First-principles data

At the r²SCAN level, a Zn atom (neighbours O at 1.94, 1.96, 2.11, 2.18 and 2.39 Å; nearest metal Ga at 2.87 Å; 2.77 Å from the defect) at interstitial H (charge 0; as H on metal; nearest metals Zn at 1.8 Å, Zn at 1.9 Å, Ga at 2.5 Å, Zn at 2.8 Å and Ga at 3.2 Å) in a-InGaZnO4 (cooling rate 3 K/ps) (remark: a learned potential made the glass; the structure isn't a minimum in HSE06; the isotropic part lacks core polarization; this form is never the stable one in HSE06) shows an a_iso(⁶⁷Zn) of -8.1 MHz, a principal ⁶⁷Zn hyperfine coupling constant of smallest magnitude of -7.9 MHz, an intermediate-magnitude principal component of the zinc-67 hyperfine interaction of -8.1 MHz and a principal ⁶⁷Zn hyperfine coupling constant of largest magnitude of -8.3 MHz. According to ωB97M-V//ωB97X-D3(BJ), the gas-phase ion-pair formation e⁻ + ScCl2(OMe) → ScCl2⁻ + OCH3⁺ (rearranged) + e⁻ (remark: not checked against measurements) has a 0 K thermochemical limit for the reaction of 10.58 eV. According to HSE06+rVV10 on r²SCAN+rVV10 geometries, isolated Cr atom on a suspended pristine 1T-PtS2 monolayer (remark: not checked against measurements; assumes that the spin changes freely) has a through-sheet diffusion barrier from the deepest site of 2.50 eV. At the LAK with a full core hole on r²SCAN geometries level, an O atom (of a hydroxyl; neighbours Ga at 1.94 Å (which has 5 O), Zn at 2.03 Å (4 O); H at 0.968 Å; 0.97 Å from the defect) at interstitial H (charge +1; as a hydroxyl; nearest metals Ga at 2.5 Å, Zn at 2.5 Å, Zn at 2.6 Å, Zn at 2.7 Å and In at 2.8 Å) in amorphous In-Ga-Zn oxide (In:Ga:Zn = 1:1:4) (1 eV broadening, energy scale calibrated to ZnO's measured peak) (remark: such values missed their lab check; a learned potential made the glass) shows an O K-edge absorption onset at a cross section of 0.25 Mb of 533.21 eV, a centroid energy of the O K-edge absorption spectrum between 528 and 548 eV of 539.57 eV, an oxygen K-edge absorption peak energy (1st of 5 peaks) of 534.6 eV, an energy position of oxygen K-edge XANES peak 2 of 5 of 536.7 eV, an O K-edge absorption peak energy (3rd of 5 peaks) of 538.5 eV and a photon energy of the 4th of 5 absorption maxima at the oxygen K edge of 542.1 eV. According to RPBE on rescaled rev-vdW-DF2 geometries, one Hf atom filling a monovacancy 2.1 Å beneath the Cu(111) surface (remark: the same calculation in rev-vdW-DF2 missed its lab check on pure metals) has a ΔE_sub (Hf from Hf(s), Cu to Cu(s)) of 0.19 eV and a segregation energy E_seg with respect to the same type of site at a depth of 4.1 Å (negative if this site is favoured) of -0.08 eV. According to HISS, oxygen vacancy near the a-SiO2/a-InGaZnO4 interface (model 2) (layer: amorphous InGaZnO4, distance from interface 1: 2.3 Å, bonded atoms: 1 Ga + 1 In + 1 Zn) (remark: one site in one model; shallow levels aren't counted; the defect moves or rebonds away from this site; a lower structure may be missing) has a charge state stable throughout the band gap of amorphous InGaZnO4 of 2 e. At the transition-state theory on HSE06-D3(BJ)//r²SCAN+rVV10 level, the reaction O-H* + Zr(NMe2)4 → O-Zr(NMe2)3* + HNMe2 (Zr(NMe2)4 = tetrakis(dimethylamido)zirconium) at a full inhibitor layer of (dimethylamino)trimethylsilane (bound by SiMe3(NMe2) + H* → SiC3H9* + C2H7N; 2.8 per nm²) on a-SiO2 with an OH site density of 4.1 sites/nm² (in-plane cell area 1.45 nm², pressure of the gas 10 Pa) (remark: not checked against measurements; one patch of a glass that a learned potential made; the slab has a lower form; with estimated vibrations) shows a log10 of net reaction events per site per second at 150 °C, disregarding competing reactions of -17.8, a log10 of net reaction events per site per second at 250 °C, disregarding competing reactions of -15.6 and a log10 of net reaction events per site per second at 350 °C, disregarding competing reactions of -14.1. According to transition-state theory on rev-vdW-DF2//r²SCAN+rVV10, the reaction [C6H13S]* + Ru(EtCp)2 → EtCp* + [C6H13S]Ru(EtCp) (Ru(EtCp)2 = bis(ethylcyclopentadienyl)ruthenium) at a full inhibitor layer of hexanethiol (bound by HexSH → C6H13S* + ½ H2; 5.6 per nm²), less one molecule per cell, on bare TiN(100) surface (in-plane cell area 1.78 nm², pressure of the gas 10 Pa) (remark: not checked against measurements; from a constrained structure, not a true saddle; the final products' energy is unknown; with estimated vibrations) has a log10 of net reaction events per site per second at 150 °C, disregarding competing reactions of -67.3, a log10 of net reaction events per site per second at 250 °C, disregarding competing reactions of -54.6 and a log10 of net reaction events per site per second at 350 °C, disregarding competing reactions of -45.9. According to RPBE, clean Si-Co-Si trilayer-terminated CoSi2(111) with adsorbed Cl2 (coverage 0.91 per nm², reacted: split into 2 × Cl (on Co and Si), 1 Cl-Cl bond opened) (remark: not checked against measurements) has an adsorption energy with surface reaction, referenced to the gas-phase molecule (exothermic negative) of -3.14 eV. According to r²SCAN on r²SCAN+rVV10 geometries, a surface Ir atom (bonded to H and 9 Ir; 0.1 Å above the adsorbate-free surface's top heavy atom) beside the adsorbed product of the step H2O → OH* + H* (H2O dissociates at a bond to H) on clean (111) surface of iridium (surface concentration Γ = 0.98 nm⁻²) (remark: the product may have lower forms) has a ground-state Bader charge of Ir of -0.03 e and an atoms-in-molecules (AIM) charge on Ir with the core vacancy present and its charge counted of -0.21 e. According to r²SCAN, an O atom (bonded to 1 Ga and 3 Zn; 3.65 Å from the defect) at an O vacancy holding one H (charge -1; as H on metal; the missing O was bonded to 2 In and 1 Ga; nearest metals Ga at 1.8 Å, In at 2.2 Å, In at 2.4 Å, Ga at 3.4 Å and Zn at 3.5 Å) in amorphous indium gallium zinc oxide with an atomic ratio of In:Ga:Zn = 3:1:2 (remark: not checked against measurements; a learned potential made the glass; it may ionize in a larger cell; metals trap two of the electrons, and in HSE06 such forms are almost never as stable as charge +1; without the cell's charged background, about 0.2 eV higher per unit of positive charge; with the core hole its sign may differ) has an initial-state contribution to the O 1s binding energy shift from the average over O atoms in the defect-free film of 0.40 eV and an initial-state O 1s core-level shift (CLS) from the same atom's binding energy in the pristine structure of -0.14 eV. According to a collision-limit estimate on ωB97M-V//PBE0-D3(BJ), the gas-phase reaction YCp2H → YCp2 + H (remark: not checked against measurements) has an upper bound on log10(k∞/s⁻¹) at 200 °C of -19.3, an upper bound on log10(k∞/s⁻¹) at 300 °C of -13.1 and an upper bound on log10(k∞/s⁻¹) at 400 °C of -8.8. At the ωB97M(2)//PBE0-D3(BJ) level, the gas-phase reaction Hf(OMe)3(OEt) → Hf(OH)(OMe)3 + C2H4 (remark: not checked against measurements) shows a single-step enthalpy barrier at 298 K of 274.8 kJ/mol. According to LAK on r²SCAN geometries, a Zn atom (bonded to 4 O; 2.69 Å from the defect) at an O vacancy (charge +2; the missing O was bonded to 3 In and 1 Zn; nearest metals In at 2.3 Å, In at 2.7 Å, Zn at 2.7 Å, In at 2.8 Å and In at 3.4 Å) in amorphous indium gallium zinc oxide with an atomic ratio of In:Ga:Zn = 5:1:3 (remark: such values missed their lab check; a learned potential made the glass; includes a lasting rearrangement of the glass; the sign means little, as η is near 1) has a ⁶⁷Zn quadrupolar coupling constant C_Q of -23.3 MHz. According to rev-vdW-DF2 on r²SCAN+rVV10 geometries, one H2 molecule in SiN:H (amorphous, H content 20 at.%, model Si44N62H26) (most stable location in one simulation box, center-to-nearest-atom distance in undisturbed glass: 2.37 Å, shortest H···H contact: 2.38 Å) (remark: not checked against measurements; the glass is a bond-switching model) has a ΔE_sol (free gas → dissolved state, negative if exothermic) of -0.18 eV. At the ωB97M-V without VV10//ωB97X-D3(BJ) level, gaseous Sb(vinyl)Cl2 (name: dichloro(vinyl)antimony) (remark: not checked against measurements) shows a mean electronic polarisability at zero frequency of 14.2 Å³. According to LDA, layer-doped t-HfO2 (P42/nmc, Al cation fraction 12.5%, adjacent cation planes parallel to the polar phase's ac plane filled in succession, charge compensated by vacancies on 3.12% of the O sublattice) (supercell of Hf28Al4O62, σij = 0 for all components) (remark: not checked against measurements) has a shortest axis of the pseudocubic unit cell of 4.962 Å, an intermediate pseudo-cubic cell parameter of 5.001 Å and a largest of the three pseudocubic cell lengths of 5.053 Å. According to RPBE, a substitutional Cu impurity (Cu_{Pt}) in face-centered cubic Pt (remark: the same calculation in PBEsol missed its lab check) has a defect relaxation volume of -3.1 Å³, a slope of the defect formation energy versus biaxial strain in the (111) plane (tensile positive) of 33 meV/% and a dE_f/dε (uniaxial stress ∥ [100], tensile ε > 0) of 8 meV/%. At the r²SCAN+rVV10 level, a cluster of 5 W atoms on a WS2 monolayer (no reaction with the surface) (remark: this method missed its lab check; rests on an intact structure that is metastable against reacting with the surface) shows an energy of the heaped or upright form less the flat-lying form of -2.37 eV. According to r²SCAN ΔSCF on r²SCAN+rVV10 geometries, a surface Ru atom (bonded to 6 Al and 4 Ru, and to Ge and Cl of the adsorbate; 0.2 Å above the adsorbate-free surface's top heavy atom) beside reacted GeCl4 (split into ClGe (on Ru) and 3 × Cl (on Al and Ru)) on bare RuAl(110) surface (surface concentration Γ = 1.00 nm⁻²) (remark: its lab check passed, but had no case like this; other products may be lower) has a Ru 3d5/2 relative binding energy (substrate line set to zero) of 0.32 eV, a Ru 3d5/2 CLS in the initial-state approximation, relative to the substrate peak of 0.34 eV and a final-state contribution to the Ru 3d5/2 core-level shift relative to the substrate peak of -0.02 eV. At the LDA on r²SCAN+rVV10 geometries level, H in place of O at the 180° domain wall on (21-30) in wurtzite ZnO (an IDB* with a kink every 2½ cells, whose step moves those kinks, charge +1, one defect per 89 Å² of wall) (remark: not checked against measurements; uncorrected for its images' field, which can attract the wall) shows a ΔE‡ of the domain-wall step through the defect, easier direction of 0.264 eV, an activation energy for the domain wall to step through the defect (harder direction) of 0.265 eV, an overall activation energy for the domain wall to cross the defect, easier direction of 0.783 eV and an overall barrier to wall passage through the defect, higher-barrier direction of 0.791 eV. At the r²SCAN+rVV10 level, the reaction MoCl5 → MoCl4* + Cl* at a full inhibitor layer of diethyl disulfide (bound by Et2S2 → 2 C2H5S*; 2.7 per nm²), less one molecule per cell, on bare tungsten(110) (lateral cell area: 1.48 nm²) (remark: not checked against measurements; from a constrained structure, not a true saddle; the inhibitors move aside, over an unknown barrier) shows a transition-state level, with the zero of energy at the separated reactants of -6.28 eV, an activation energy from the adsorbed state of 0.53 eV and a change in transition-state energy on inhibition, inhibited minus uninhibited, most favourable site on each surface of 0.48 eV. According to harmonic transition-state theory on r²SCAN+rVV10//rev-vdW-DF2, the elementary step Mo(CO)6* → Mo(CO)5* + CO* over the Si termination of hexagonal MoSi2(10-11) (remark: the same calculation in rev-vdW-DF2 missed its lab check on barriers) has a base-10 logarithm of the forward reaction rate constant in s⁻¹ at 200 °C of 2.2, a base-10 logarithm of the forward reaction rate constant in s⁻¹ at 300 °C of 3.8, a base-10 logarithm of the forward reaction rate constant in s⁻¹ at 400 °C of 5.0 and a log10 of the reactive sticking probability at 300 °C of -9.0. According to ωB97X-D3(BJ), the transition state of the gas-phase ligand exchange Ru(CH3)Cp(CO)2 + BH3 → RuHCp(CO)2 + BH2CH3 (on the singlet potential energy surface) has an incipient B–C bond distance of 1.78 Å and a B–C Mayer bond order (forming bond) of 0.75. According to r²SCAN+rVV10, zinc at the coincidence interface joining Cu(111) to a graphene bilayer (1 solute atom/0.66 nm², supercell matching 12:13 surface cells, rotation θ = 16.1°, ε(graphene) = -1.5%, -1.5%) (remark: not checked against measurements; an idealized interface, with no sites tried inside the graphene) has a free-surface segregation energy from a substitutional site in bulk Cu (negative if bound) (solute on the graphene fracture surface) of 1.82 eV. At the r²SCAN+rVV10 level, a surface Ga atom (bonded to 3 N, and to S of the adsorbate; 0.1 Å above the adsorbate-free surface's top heavy atom) beside reacted H2S (split into SH (on Ga) and H (on N)) on bare GaN(10-10) surface (surface concentration Γ = 1.01 nm⁻²) (remark: other products may be lower) shows a shortest Ga-N bond distance of 1.95 Å, a max. Ga-N bond distance of 1.96 Å and a Ga(surface)-S(adsorbate) bond distance of 2.23 Å. At the a collision-limit estimate on r²SCAN-D4//PBE0-D3(BJ) with Lindemann falloff level, the gas-phase reaction PhMe → cyclo[C(CH2)CHCHCHCHCH] + H (remark: not checked against measurements) shows a log10 of an upper bound on the rate constant in s⁻¹ at 300 °C, in 100 Pa of N2 of -15.9. At the B2GP-PLYP-D3(BJ)//ωB97X-D3(BJ) level, the gas-phase dissociative ionization e⁻ + Ga(NMe2)3 → Ga(NMe2)2 + NMe2⁺ + 2 e⁻ (remark: not checked against measurements; a ground state's spin is unsure; the ion is taken intact, though it has a lower isomer) shows a 0 K thermochemical limit for the reaction of 12.02 eV. At the ωB97M-V//r²SCAN+rVV10 level, the reaction Zr* + 4 F* + 2 Ga(NMe2)3(g) → Zr vacancy + ZrF2(NMe2)2(g) + 2 GaF(NMe2)2(g) at a top Zr atom (originally bonded to already come out onto the surface, 6.4 Å from its site, and has 6 F) on fluorinated m-ZrO2(-111) with 18.0 F/nm² (with surface reconstruction, 1.33 nm² surface cell) (remark: r2SCAN+rVV10 missed its lab check on which materials etch; the surface has many rebuilt forms, and lower ones may exist; the surface is metastable, as it has a lower form) shows an overall reaction energy per atom removed of 3.48 eV. According to ωB97M-V/SMD//B3LYP-D4, the aqueous oxidation of the Si-Si bond of Si(SiH3)F2-SiH3 (a cluster model of silicon) by H2SO5 (3 further explicit waters, etchant at 1 mol/L, its parts already together, an alternative to the lowest path found, one-step oxidation) (remark: this method missed its lab check; a structure keeps a stray imaginary mode) has a Δ‡G at 25 °C (greatest increase from the reactants or any preceding local minimum) of 101.0 kJ/mol. According to B2GP-PLYP-D3(BJ)//ωB97X-D3(BJ), the ionizing electron–GeH3(NCO) collision producing GeH3 + NCO⁺ + 2e in the gas phase (remark: not checked against measurements) has a 0 K thermochemical limit for the reaction of 16.02 eV. At the r²SCAN with semicore states level, an O atom (bonded to 2 In and 2 Zn at 1.95 to 2.13 Å) in amorphous In-Ga-Zn oxide (In:Ga:Zn = 3:1:1) (defect-free, quenched sample 1) (remark: such values missed their lab check; a learned potential made the glass; the sign means little, as η is near 1) shows a ¹⁷O quadrupole coupling C_Q (eQV_zz/h) of 3.02 MHz.